## InGaZnO₄ (IGZO) (space group R3m), Ca_In center, site fraction 1/4
HSE06 results
remark: doubtful: it includes the strain energy of another functional's geometry
substitutional energy: -0.04 eV

## FePt₂, slab cut parallel to the (101̄0) plane, with a thickness of about 15 Å
PBEsol results
density of electronic states g(E) within roughly 0.2 eV on either side of the Fermi level: 0.783 states/eV per atom
spin polarization P close to the Fermi level: -42.55 %
largest local magnetic moment (spin contribution): 3.292 μ_B

## HfZrSnN (space group P6̄m2), V_N⁰ center, 32-atom supercell
r2SCAN results
density of electronic states g(E) within roughly 0.4 eV on either side of the Fermi level: 0.432 states/eV per atom

## Co₂Al₅ (space group P6₃/mmc), Pt_Co center (12-fold site), site fraction 1/8
HSE06 results
density of electronic states g(E) within roughly 0.4 eV on either side of the Fermi level: 0.193 states/eV per atom